DFT results

According to PBEsol, BaGeP2 in I-42d, #122 has a volume per atom of 25.1 Å3/atom.
At the r2SCAN level, Al3As4Cd4GaO4 in P1, #1 shows a volume per atom of 18.9 Å3/atom.